Simulation summary

## free-standing (001) slab of polar orthorhombic (Pca21) Hf0.5Zr0.5O2 with 6 cation layers, polar axis c, Hf and Zr in alternate planes, with 3 H2O taken up on each face and 1 × (H⁺ taken off on the positive face and H⁺ added on the negative face) per 26 Å² cell
r²SCAN+rVV10 results
remark: not checked against measurements
interlayer relaxation between cation layers 1 and 2 relative to the bulk (numbered from the positive polar surface): -0.3 %
interlayer relaxation between cation layers 2 and 3 relative to the bulk (numbered from the positive polar surface): -0.5 %
interlayer relaxation between cation layers 3 and 4 relative to the bulk (numbered from the positive polar surface): -0.2 %
interlayer relaxation between cation layers 4 and 5 relative to the bulk (numbered from the positive polar surface): 0.1 %
interlayer relaxation between cation layers 5 and 6 relative to the bulk (numbered from the positive polar surface): -0.8 %

## free-standing (001) slab of monoclinic (P21/c) HfO2 with 6 cation layers, with 1 HCl taken up on each face per 26 Å² cell
r²SCAN+rVV10 results
remark: not checked against measurements
(d_1,2 − d_bulk)/d_bulk for cation planes numbered from the surface (mean over both sides of the slab): -1.6 %
(d_2,3 − d_bulk)/d_bulk for cation planes numbered from the surface (mean over both sides of the slab): -0.3 %
(d_3,4 − d_bulk)/d_bulk for cation planes numbered from the surface (mean over both sides of the slab): -0.4 %

## unsupported (110) nanosheet comprising 6 cationic layers of t-ZrO2 (P42/nmc), indexed on a 3.6 × 3.6 × 5.2 Å cell, at -3% biaxial strain, bare
r²SCAN+rVV10 results
remark: this method missed its lab check; it may have no barrier to the lower form; only metastable
(d_1,2 − d_bulk)/d_bulk for cation planes numbered from the surface (mean over both sides of the slab): 3.0 %
(d_2,3 − d_bulk)/d_bulk for cation planes numbered from the surface (mean over both sides of the slab): 1.1 %
(d_3,4 − d_bulk)/d_bulk for cation planes numbered from the surface (mean over both sides of the slab): 0.6 %